Computed values

r2SCAN run on fcc Rh symmetric tilt Σ5 (310)/[001] GB with Mg solute, substituting for Rh 1.8 Å from the boundary plane, one solute atom per 0.91 nm² (remark: this method missed its lab check) finished: E_seg vs. substitutional solute in bulk Rh (E_seg < 0: segregation favored) = 0.03 eV
r2SCAN run on interfacial Ge in the Rh(111)/Al2O3(0001) coincidence interface (alpha polymorph of Al2O3, Al-terminated), substituting on the most open Rh site, one solute atom per 0.75 nm², matched at 3:1 surface cells, rotated by 30°, Al2O3 strained by -2.2% and -2.2% (remark: not checked against measurements; an idealized interface, with no sites tried inside the Al2O3; the cell's two interfaces act on each other across the thin layer; the host has moments that may be an artifact) finished: E_seg vs. substitutional solute in bulk Rh (E_seg < 0: segregation favored) = -0.19 eV
PBEsol run on Ni segregated to the coincidence interface between Rh(111) and TiN(001), one solute atom per 1.00 nm², matched at 16:11 surface cells, rotated by 4.3°, TiN strained by 2.4% and -0.8% (remark: not checked against measurements; an idealized interface, with no sites tried inside the TiN) finished: ΔE_seg for the most stable segregation site, bulk Rh substitutional reference (negative = attractive) = -0.19 eV
r2SCAN+rVV10 run on P at the CSL interface of Rh(111) with two graphene layers, substituting on the most compressed Rh site, one solute atom per 0.81 nm², matched at 13:16 surface cells, rotated by 13.9°, graphene strained by -1.6% and -1.6% (remark: not checked against measurements; an idealized interface, with no sites tried inside the graphene) finished: E_seg vs. substitutional solute in bulk Rh (E_seg < 0: segregation favored) = -0.21 eV